AlYb₂Si₂ (P4/mbm) by r2SCAN meta-GGA (remark: metallic, and in good metals electrons carry most of the heat) -> bulk over shear modulus 1.19, longitudinal sound speed 4.75 km/s, transverse sound speed 2.99 km/s, mean sound speed 3.29 km/s, Debye temperature 361 K, minimum lattice thermal conductivity 0.81 W/(m K)
CdLaKBr₆ (P3̄1c) by r2SCAN + spin-orbit coupling -> valence spin splitting 0.00 meV, valence spin splitting coefficient α 0.00 eV Å, conduction spin splitting 0.00 meV, conduction spin splitting coefficient α 0.00 eV Å
Ni₂SrP₄ (Fddd) by r2SCAN meta-GGA -> permittivity at 633 nm (ε1) 6.5, permittivity at 633 nm (ε2) 12
InAu₈Ag₃ (P2/m) by r2SCAN meta-GGA -> states at Fermi level with spin-orbit coupling 0.27 per eV per atom
Mo₂AcRbO₇ (P4/mmm) by HSE06 hybrid DFT -> calculated least direct gap 1.99 eV
ThNa₂GeSe₄ (P2/m) by r2SCAN+rVV10 -> nearest neighbours (Ge–Se) 2.85 Å, nearest neighbours (Th–Se) 2.87 Å, nearest neighbours (Na–Se) 3.00 Å
SeS (selenium monosulfide) (P2₁2₁2₁) by HSE06 hybrid DFT -> calculated least direct gap 2.22 eV, calculated band gap with spin-orbit coupling 2.08 eV
Be₂LiKCl₆ (R3̄) by r2SCAN+rVV10 -> nearest neighbours (Be–Cl) 1.92 Å, nearest neighbours (Li–Cl) 2.57 Å, nearest neighbours (K–Cl) 3.08 Å